| crystal | symmetry | functional | result |
|---|---|---|---|
| HoCoSi2 | Cmcm | r2SCAN | Ho 5d PDOS at EF (states/eV/Ho atom) 0.47; Co 3d PDOS at EF (states/eV/Co atom) 0.67; Si 3p PDOS at EF (states/eV/Si atom) 0.20 |
| CsBa2Mn2H11 | I4/mmm, tetragonal | r2SCAN | real relative permittivity (n² − k²) at 633 nm 2.2; dielectric loss factor ε″ at 633 nm wavelength 1.7 |
| Cs2KCuF6 | Fm-3m, cubic | r2SCAN | number of electrons in occupied 2p states per F atom 5.7; fluorine 2p band centre (filled states only, valence band top at zero) -1.48 eV |
| Sc2AgZn16 | R3m, rhombohedral | r2SCAN | intraband plasma frequency 3.74 eV; Fermi-surface rms average of vF 5.18 ×10⁵ m/s; ρ0λ product 20.0 ×10⁻¹⁶ Ω m²; smallest principal plasma frequency 3.71 eV; maximum plasma frequency 3.75 eV; ρλ product along the best axis 19.3 ×10⁻¹⁶ Ω m² |
| Ba2Au6InAl | C2/m, monoclinic | r2SCAN | intraband plasma frequency 3.50 eV; Fermi-surface rms average of vF 5.79 ×10⁵ m/s; ρ0λ product 24.7 ×10⁻¹⁶ Ω m²; smallest principal plasma frequency 3.01 eV; maximum plasma frequency 3.75 eV; ρλ product along the best axis 22.0 ×10⁻¹⁶ Ω m² |
| NaMn(SCN)3·3H2O | P-3 | HSE06 | calculated direct gap Eg^dir 4.38 eV |
| Tl2PdF6 | P-3m1, trigonal | r2SCAN | ∂Eg/∂p -86.8 meV/GPa; calculated volumetric deformation potential of the energy gap 2.74 eV; calculated rate of change of the minimum vertical gap with the natural logarithm of volume 2.72 eV; hydrostatic bulk modulus 31.6 GPa |
| InCrCl2F | P4/mmm, tetragonal | HSE06 | calculated bandgap energy 1.37 eV |
| Sc3Cu2Ga3 | Cmcm | r2SCAN | C44 61.7 GPa; C55 68.9 GPa; C66 59.4 GPa |
| Na2MgGeBr6 | R3, rhombohedral | r2SCAN+rVV10 | magnitude of the Ge quadrupole coupling constant 0.131 MHz; highest Ge NQR frequency 0.022 MHz |
| CsUI6 | R-3 | r2SCAN+U | number of electrons in occupied 5p states per Cs atom 6.0; cesium 5p band centre (filled states only, valence band top at zero) -7.57 eV; number of electrons in occupied 6d states per U atom 2.7; number of electrons in occupied 5f states per U atom 2.8; uranium 5f band centre (filled states only, valence band top at zero) -0.91 eV; number of electrons in occupied 5p states per I atom 5.2 |
| Ca2SnS3 | P-3m1, trigonal | r2SCAN | effective hole mass parallel to the ab plane 0.79 mₑ; hole effective mass along the c axis 0.35 mₑ |
| Zr3NbIn2 | Cmmm, orthorhombic | r2SCAN | formation energy per atom -0.29 eV per atom |
| Na4Tl3CoO8 | R-3m, rhombohedral | r2SCAN shifted to the HSE06 gap | refractive index extrapolated to infinite wavelength 2.17; high-frequency dielectric constant ε∞ 4.70; index of refraction n for 589 nm light 2.29; optical birefringence (λ → ∞) 0.221; birefringence (λ = 589 nm) 0.278; threshold energy for direct absorption of 1 per micrometer 2.60 eV |
| Y2RuPdAl4 | Amm2, orthorhombic | r2SCAN | electric field gradient Vzz at Ru 5.61 ×10²¹ V/m²; Ru-site field-gradient asymmetry parameter 0.29; magnitude of the Ru quadrupole coupling constant 62.4 MHz; highest Ru NQR frequency 18.4 MHz; electric field gradient Vzz at Pd -4.43 ×10²¹ V/m²; Pd-site field-gradient asymmetry parameter 0.72 |
| Nb3VMo8 | Immm, orthorhombic | r2SCAN | number of electrons in occupied 4d states per Nb atom 4.2; centroid of the occupied Nb 4d PDOS (EF = 0) -2.44 eV; number of electrons in occupied 3d states per V atom 3.8; centroid of the occupied V 3d PDOS (EF = 0) -1.73 eV; number of electrons in occupied 4d states per Mo atom 5.2; centroid of the occupied Mo 4d PDOS (EF = 0) -2.48 eV |